First-principles data

PBEsol gives the Ti2AuBe2(201) surface (P4/mbm) a work function Φ of 4.43 eV.
r2SCAN+U predicts that a neutral O vacancy in ZnCoSi2O6 (C2/c) has a net magnetic moment of the vacancy supercell relative to the pristine supercell of 0.00 μB.
r2SCAN predicts that the LuRu3B2(21-31) surface (P6/mmm) has a work function Φ of 4.21 eV.
HSE06 predicts that Tb(SeO3)F (P2_1/m) has a static relative permittivity of 7.4.